Computed values

PBEsol on HSE06 geometries gives a beryllium–silicon defect pair (Be_Ga–Si_Ga) in β-Ga2O3 (C2/m, No. 12) (charge +1, spin 1/2, on the Ga site with 4 O at a mean 1.84 Å and the Ga site with 4 O at a mean 1.84 Å, about Cs symmetry, nucleus: Be with 3 O at 1.60 to 1.64 Å, part of the defect, 2.04 Å from the atom with the most spin) a ⁹Be Fermi contact parameter of 1.93 MHz, a ⁹Be dipolar HFC constant A_dip (A∥ = A_iso + 2A_dip) of -0.56 MHz, a ⁹Be quadrupole coupling constant of 1.29 MHz and a Voronoi atomic spin population ρ of -0.007 electrons.